DFT results

CaLiGa3 in I-4m2, on the lattice of CaZnGa3
functional: hybrid DFT (HSE06)
bulk modulus: 52 GPa

CH3F2NOS in P-1, pressure: 0.5 GPa
functional: rVV10
remark: doubtful: two programs disagree under rVV10
hole mass (harmonic mean over directions): 5.235 m_e

KTlZn2P2 in P-3m1, lattice fixed to that of RbTlZn2P2
functional: PET-OMat-S (machine-learned potential)
bulk modulus: 33 GPa

Mg6SnAl in P4/mmm, +1% isotropic strain within the (100) plane
functional: DFT-PBEsol
density of states within about 0.2 eV of the Fermi level: 0.426 states/eV per atom
energy relative to the unstrained cell: 1.339 meV/atom
mean in-plane stress, positive in tension: 0.836 GPa

gallium(III) phosphide in R-3m, [11-20], [1-100] shear strain component = +4.5%
functional: SevenNet-l3i5 (machine-learned potential)
energy relative to the unstrained cell: 3.896 meV/atom
shear stress: 1.322 GPa

Ca2Co2SiN in Immm
functional: DFT-PBEsol
density of states within about 0.2 eV of the Fermi level: 0.527 states/eV per atom

Sc3Co2Ga in P4/mmm, alternating spin-up and spin-down (110) planes
functional: BEEF-vdW
density of states within about 0.4 eV of the Fermi level: 0.647 states/eV per atom
largest spin moment on one atom: 0.000 μB
energy relative to the ferromagnetic start: 27.37 meV per Co atom

NaC9H7O7 in P-1, -1.5% uniaxial strain along [001]
functional: DFT-PBEsol
lowest optical phonon at the zone centre (negative if imaginary): 54.83 cm⁻¹
mean electronic relative permittivity: 2.698
long-wavelength refractive index (mean over directions): 1.642

CuGa2SbS2 in I-4m2
functional: PET-MAD-S 1.6 (machine-learned potential)
lowest optical phonon at the zone centre (negative if imaginary): 66.50 cm⁻¹

FeAu2In in Pmmm, +3% uniaxial strain along [100], other dimensions held
functional: BEEF-vdW
magnetic moment: 0.00 μB/atom

Nb3VO6 in P6322
functional: MACE-MPA-0 (machine-learned potential)
elastic constant C44: 60.40 GPa
Poisson's ratio (Hill average): 0.247
longitudinal speed of sound in a polycrystal: 6.832 km/s
transverse speed of sound in a polycrystal: 3.958 km/s
elastic Debye temperature: 566.5 K

InGa6Sb7 in R3m
functional: DFT (r2SCAN)
remark: doubtful: the gap is so narrow that the bands may be crossed or inverted
theoretical smallest direct gap: 0.074 eV

Mo8Co in I4/mmm
functional: SevenNet-0 (machine-learned potential)
volume: 15.4 Å³/atom

MgHfF6 in P-31c
functional: HSE06+BSE
binding energy of the lowest direct exciton: 3.485 eV
energy of the lowest bright exciton: 7.374 eV
onset of strong absorption (10 per μm): 7.505 eV
reflectance at 589 nm: 4.188 %
refractive index at 589 nm: 1.515

Ni3Sn2In in Cmcm
functional: PET-OMat-S (machine-learned potential)
bulk modulus: 105 GPa

C10H10Cl4N2Pt in C2/m, pressure: 2 GPa
functional: rVV10
theoretical smallest direct gap: 0.865 eV